HSE06 with spin–orbit coupling run on GaNbO4 [Pnc2, orthorhombic], valence-band holes finished: thermoelectric power (TEP) at 300 K with doping of 1e+18 per cubic centimetre = 685 uV/K, thermoelectric power (TEP) at 300 K with doping of 1e+19 per cubic centimetre = 487 uV/K, thermoelectric power (TEP) at 300 K with doping of 1e+20 per cubic centimetre = 289 uV/K, thermoelectric power (TEP) at 300 K with doping of 1e+21 per cubic centimetre = 99 uV/K